{"compound": "GaAl4Sb5", "space_group": "Imm2", "method": "strained cells' levels (r2SCAN, without spin-orbit coupling)", "holes' deformation potential [eV]": 2.9}